compound; symmetry; theory; tuned SR EXX fraction [%]; second central moment of the Wannier function used in the tuning procedure [Å²]
Zn3VSiN5; P1; an optimally tuned hybrid (PBE-based); 22.9; 1.46
LaAgO2; R-3m; an optimally tuned hybrid (PBE-based); 22.3; 1.44